Task: estimate the RPBE + transition-state theory with r²SCAN vibrations result for Pd2 Si1 (P6̄2m) (off-stoichiometric, +0.2 at.% Pd) (remark: the same calculation in r2SCAN missed its lab check on diffusion in compounds; the crystal distorts easily, so it may depend on the cell; a lower path may exist).
Answer: E_a(Pd, ⊥ c, 300 °C) for net transport, non-tracer 0.38 eV